{"compound": "near-interfacial H_i defect in an a-Y2O3/a-SiO2 stack", "system": "host a-SiO2, depth from interface 1: 3.9 Å, bonded neighbors: 1 O at q = +1, 1 Si at q = -1", "method": "DFT-r2SCAN", "remark": "one site in one model; its depth differs with its charge; the same calculation in HSE06 missed its lab check", "trap energy ET − EV for the +1/-1 transition, with respect to the a-Y2O3 valence band [eV]": 2.30}